DFT results

Compound & System & Functional & Remark & Result \\
\hline
(101) surface of α-cristobalite SiO$_{2}$ with a single-silanol density of 4.9 nm⁻² & etch step (*O)3GeF + HF(g) + H2O(g) → (*O)2GeF2 + *OH + H2O(g) (HF breaking the Ge-O back bond, with H2O as the proton's relay; Ge in place of the reacting Si atom), simulation cell of 1.63 nm² & HSE06-D3(BJ)//r2SCAN+rVV10 & - & calculated gap of the thin slab with its surface states (before the step) 7.52 eV; highest occupied level of the slab (before the step, relative to vacuum) -9.23 eV; lowest unoccupied level of the slab (before the step, relative to vacuum) -1.71 eV \\
silicon (100) surface in the 2×1 reconstruction with one hydrogen atom at each end of every dimer & etch step H(g) → H (on the site's neighbour Si), with none of the surface's bonds parted (the first reaction of H• near the Si-Si back bond of (*O)(*Si)(*SiH)SiH; O inserted in one of its back bonds), simulation cell of 1.18 nm² & HSE06-D3(BJ)//r2SCAN+rVV10 & its k-points omit Γ, so the gap may be too wide & calculated gap of the thin slab with its surface states (before the step) 2.29 eV; highest occupied level of the slab (before the step, relative to vacuum) -5.59 eV; lowest unoccupied level of the slab (before the step, relative to vacuum) -3.31 eV; calculated gap of the thin slab with its surface states (with the products adsorbed) 0.88 eV \\
clean AlN(0001)-(2×2) surface with Al adatoms & neutral In atom on Al's site, in-plane supercell area of 1.00 nm² & HSE06-D3(BJ)//r2SCAN+rVV10 & its k-points omit Γ, so the gap may be too wide & calculated gap of the thin slab with its surface states (with In in an adatom's place) 1.62 eV; highest occupied level of the slab (with In in an adatom's place, relative to vacuum) -4.52 eV; lowest unoccupied level of the slab (with In in an adatom's place, relative to vacuum) -2.90 eV; calculated gap of the thin slab with its surface states (with In in the top atomic layer (a site that bears an adatom)) 1.68 eV; highest occupied level of the slab (with In in the top atomic layer (a site that bears an adatom), relative to vacuum) -4.54 eV; lowest unoccupied level of the slab (with In in the top atomic layer (a site that bears an adatom), relative to vacuum) -2.86 eV \\
Ge(110) surface with each topmost Ge atom bonded to one H atom & etch step (*Ge)(*GeH)2GeH + HF(g) + HF(g) → (*Ge)(*GeH)2GeF + HF(g) + H2(g) (HF replacing H, with a second HF as the proton's relay), simulation cell of 1.36 nm² & HSE06-D3(BJ)//r2SCAN+rVV10 & its k-points omit Γ, so the gap may be too wide & calculated gap of the thin slab with its surface states (before the step) 2.47 eV; highest occupied level of the slab (before the step, relative to vacuum) -5.15 eV; lowest unoccupied level of the slab (before the step, relative to vacuum) -2.68 eV; calculated gap of the thin slab with its surface states (at the transition state) 2.12 eV; calculated gap of the thin slab with its surface states (after the step, with any gaseous product gone) 2.48 eV; highest occupied level of the slab (after the step, with any gaseous product gone, relative to vacuum) -5.36 eV \\
chlorine-passivated Si$_{0.5}$Ge$_{0.5}$(100)-2×1 surface with a single Cl bonded to every dimer atom & etch step (*Ge)2SiCl2 + HCl(g) → (*Ge)SiCl3 + *GeH (HCl breaking the Si-Ge back bond; once the site has reacted with 1 HCl), fourfold-coordinated Si, initially 2.05/2.07 Å from its Cl neighbors and 2.40/2.41 Å from its Ge neighbors, 2.41 Å bond dissociates, 1.22 nm² simulation cell & HSE06-D3(BJ)//r2SCAN+rVV10 & includes the strain of a crowded layer; its k-points omit Γ, so the gap may be too wide; one random arrangement of the alloy; other bonds change too & calculated gap of the thin slab with its surface states (with the products adsorbed) 1.48 eV \\
monolayer MoS2, with one top S in 16 missing & etch step NF3(g) → F (on 2 Mo) + NF2 (near the surface, with no covalent bond to it) (NF3 breaking its N-F bond), simulation cell of 1.40 nm² & HSE06-D3(BJ)//r2SCAN+rVV10 & its k-points omit Γ, so the gap may be too wide; the path was followed in a higher electronic state & calculated gap of the thin slab with its surface states (with the products adsorbed) 1.49 eV \\
AlN(0001) face with θ_NH$_{2}$ = 3/4 and θ_NH$_{3}$ = 1/4 on the topmost Al sites & etch step *Al + *NH2 + HI(g) → *Al-I + NH3(g) (HI turning NH2 into NH3), simulation cell of 1.00 nm² & r2SCAN+rVV10 & one edge is a state of the slab's back; the polar slab has an unscreened field; the saddle covers only a later part of the step; the saddle may be that of another motion & calculated gap of the thin slab with its surface states (at the transition state) 2.02 eV \\
pristine InP(110) & reaction H2S(g) → SH* + H* (dissociative adsorption; SH goes to the In atom and H to the P atom) at two top atoms that surface each other across a trough (bare In and bare P), in-plane supercell area of 1.47 nm² & HSE06-D3(BJ)//r2SCAN+rVV10 & its k-points omit Γ, so the gap may be too wide & calculated gap of the thin slab with its surface states (before the step) 2.37 eV; highest occupied level of the slab (before the step, relative to vacuum) -5.83 eV; lowest unoccupied level of the slab (before the step, relative to vacuum) -3.46 eV; calculated gap of the thin slab with its surface states (at the transition state) 2.37 eV; calculated gap of the thin slab with its surface states (with the products adsorbed) 2.30 eV \\
pristine AlN(11-20) & neutral Ge atom on Al's site, in-plane supercell area of 1.07 nm² & HSE06-D3(BJ)//r2SCAN+rVV10 & its k-points omit Γ, so the gap may be too wide; the reference has a trapped carrier, so it depends on that one's depth & calculated gap of the thin slab with its surface states (with Ge in the fifth atomic layer) 1.08 eV; highest occupied level of the slab (with Ge in the fifth atomic layer, relative to vacuum) -3.37 eV; lowest unoccupied level of the slab (with Ge in the fifth atomic layer, relative to vacuum) -2.29 eV \\
H-terminated 4H-SiC(0001) (one H per surface Si atom) & etch step (*C)3SiH + I(g) → (*C)3Si• + HI(g) (I• taking H), simulation cell of 0.98 nm² & r2SCAN+rVV10 & on the hexagonally stacked one of this polytype's two terraces & calculated gap of the thin slab with its surface states (before the step) 2.84 eV; calculated gap of the thin slab with its surface states (after the step, with any gaseous product gone) 1.74 eV \\
β-Si$_{3}$N$_{4}$(0001) with a mixed termination of 6.0 NH and 6.0 F per nm² & etch step (*N)2(*NH)SiF + HCl(g) → (*N)2SiClF···*NH2 (HCl adding across the Si-N back bond (to *NH)), simulation cell of 1.50 nm² & HSE06-D3(BJ)//r2SCAN+rVV10 & one edge is a state of the slab's back & calculated gap of the thin slab with its surface states (before the step) 5.01 eV; highest occupied level of the slab (before the step, relative to vacuum) -6.91 eV; lowest unoccupied level of the slab (before the step, relative to vacuum) -1.90 eV; calculated gap of the thin slab with its surface states (at the transition state) 4.25 eV; calculated gap of the thin slab with its surface states (with the products adsorbed) 5.01 eV \\
H-terminated Si(110) & neutral Sb atom on Si's site, in-plane supercell area of 1.25 nm² & HSE06-D3(BJ)//r2SCAN+rVV10 & its electronic state is in doubt; its k-points omit Γ, so the gap may be too wide & calculated gap of the thin slab with its surface states (with Sb in the top atomic layer) 0.12 eV; highest occupied level of the slab (with Sb in the top atomic layer, relative to vacuum) -3.05 eV; lowest unoccupied level of the slab (with Sb in the top atomic layer, relative to vacuum) -2.94 eV; calculated gap of the thin slab with its surface states (with Sb in the second atomic layer) 0.12 eV; highest occupied level of the slab (with Sb in the second atomic layer, relative to vacuum) -3.22 eV; lowest unoccupied level of the slab (with Sb in the second atomic layer, relative to vacuum) -3.10 eV \\